Calculated properties

Mg2SiGeO6 (R3, rhombohedral)
functional: r2SCAN+rVV10
atomic volume: 9.2 Å3/atom

Al2TeSe, nanosheet
functional: r2SCAN
computed E_g: 2.10 eV

zirconium monosulfide (ZrS) (P4/nmm, tetragonal), (110) face, 10.2 Å thin film
functional: RPBE
N(E) within ~0.2 eV of E_F: 0.589 states/eV per atom

anhydrite (calcium sulfate) (Cmcm, orthorhombic), (100) face, 3.5 Å thin film
functional: r2SCAN
⟨d_NN⟩: 1.626 Å
vertical distance between the film's topmost and bottommost nuclei: 2.375 Å
minimum distance between any two atoms: 1.470 Å

SrCaSi (Pnma, orthorhombic), V_{Sr}^{0}, 24-atom supercell
functional: PBEsol
remark: doubtful
total spin moment m_s of the cell: 0.279 Bohr magnetons
highest spin magnetic moment among all atomic sites: 0.017 Bohr magnetons

AuCo3Sn4 (P2/m, monoclinic)
functional: PET-OMat-S (machine-learned potential)
Hill-averaged shear modulus G_H: 38.09 GPa
VRH-averaged elastic modulus E: 101.8 GPa
highest Γ-point phonon frequency of the simulation cell: 246.8 1/cm
ν (Hill average): 0.336
v_L (polycrystal): 4.038 km/s
transverse sound velocity v_t of the polycrystalline aggregate: 2.006 km/s

C14 Laves phase TiFe2, vanadium-on-Ti substitution, 25% V substitution
functional: PBE
remark: doubtful
N(E) within ~0.4 eV of E_F: 1.286 states/eV per atom
spin polarisation near the Fermi level: -7.72 %
total spin moment m_s of the cell: 3.202 Bohr magnetons
highest spin magnetic moment among all atomic sites: 0.777 Bohr magnetons

MgCdICl3, nanosheet
functional: PBEsol
EA: 3.59 eV

thortveitite-type In2Ge2O7 (C2/m), (110) surface, 5.3 Å film
functional: PBEsol+D3
surface formation energy: 1.25 J m-2

Mn4Al11 (P-1), Ti substituting for Mn (site 1 of 2), 1 in 8
functional: PET-OMat-S+D3(BJ) (machine-learned potential)
energy of substitution: 0.27 eV

SrZnPF, (100) film, about 8 Å thick, with Cd for the outermost Zn
functional: PBE
computed E_g: 0.47 eV

CoNiPd2Si8 (Pmmm, orthorhombic)
functional: LDA
N(E) within ~0.4 eV of E_F: 0.283 states/eV per atom

wurtzite CdO (P63mc), (11-20) surface, 5.5 Å film
functional: HSE03
computed minimum direct band gap: 1.869 eV
lab value: bulk CdO (rocksalt, Fm-3m): smallest direct gap 2.3 eV (optical band gap)

3C-SiC (F-43m), (110) surface, 7.7 Å film, hydrogen-capped
functional: GLLB-SC
computed minimum direct band gap: 3.678 eV
lab value: bulk SiC (3C, F-43m): smallest direct gap 6.0 eV (298 K)

Ga4PAs2Sb (Cm, monoclinic)
functional: PBEsol
heat of formation: -0.25 eV/atom

LuScTa2O8 (P2, monoclinic), Mo_{Ta} (site 1 of 2), substitution level 1/4
functional: HSE06
computed largest spacing between adjacent energy levels near the Fermi level: 2.147 eV
computed energy of the lowest unoccupied state relative to the highest occupied state: 2.102 eV
total spin moment m_s of the cell: 1 Bohr magnetons
highest spin magnetic moment among all atomic sites: 0.836 Bohr magnetons

Mg2SnSiN4(100) surface (I-4, tetragonal), 4.7 Å thin film
functional: PBEsol
⟨d_NN⟩: 1.898 Å
vertical distance between the film's topmost and bottommost nuclei: 2.517 Å
minimum distance between any two atoms: 1.748 Å

GaAl3As2SbP (Pm), Mg substituting for Ga, 1 in 4
functional: PBEsol
remark: doubtful
energy of substitution: 0.31 eV

SnSiGe2 (R3m), B substituting for Si (site 2 of 2), 1 in 8
functional: PBEsol
energy of substitution: 1.12 eV

NiCuAl (F-43m), (110) surface, 9.9 Å film
functional: PBE
surface formation energy: 1.22 J m-2

RuIr, (110) thin film, approximately 8 Å thick, {100} in cubic notation, with silver replacing the outermost iridium
functional: PBEsol
work function Φ: 4.95 eV

HfZrSe4 (I-4m2, tetragonal), Hf_{Zr}^{0}, 30-atom simulation cell, with respect to the elemental phases
functional: PBEsol
defect formation enthalpy ΔH_f: 0.09 eV

Hf3ZrO8 (Pmm2, orthorhombic), V_{Hf}^{0} (site 1 of 2), 24-atom supercell
functional: PBE
computed largest spacing between adjacent energy levels near the Fermi level: 3.378 eV
computed energy of the lowest unoccupied state relative to the highest occupied state: 0.055 eV

BaNa2S2(11-20) surface (P-3m1, trigonal), 6.8 Å thin film
functional: r2SCAN
computed E_g: 2.52 eV

Sn2Ge5Si5 (P1, triclinic), Sn_{Si}^{0} (site 1 of 5), 36-atom simulation cell, with respect to the elemental phases
functional: LAK
remark: doubtful: it includes the strain energy of another functional's geometry
defect formation enthalpy ΔH_f: 0.23 eV

theta-alumina
functional: PBEsol
heat of formation: -3.07 eV/atom
lab value: Al2O3 (phase not stated): formation enthalpy -1676 kJ/mol (298.15 K)

TaTiNb2C2 (P3m1, trigonal), W_{Ti} (site 1 of 2), 25% W substitution
functional: PBE
a-axis length: 3.112 Å
unit-cell parameter c: 19.75 Å
average bond length at the dopant site (3 nearest neighbors): 2.137 Å
relative change in mean atomic volume: -0.276 %

In2AlP3(010) surface (Cc, monoclinic), 10.5 Å thin film
functional: r2SCAN+D3(BJ)
computed minimum direct band gap: 1.867 eV

MgPbSSe (R3m), (11-20) surface, 8.1 Å film
functional: PBE
computed E_g: 1.92 eV

Au3In2Bi(010) surface (C2/m, monoclinic), 8.1 Å thin film
functional: PBE
work function Φ: 4.14 eV

Nb2N3 (P-3m1), (10-10) surface, 7.8 Å film
functional: PBEsol
N(E) within ~0.2 eV of E_F: 0.242 states/eV per atom

SnSSe(110) surface (I41md, tetragonal), 7.9 Å thin film
functional: HSE06
EA: 4.82 eV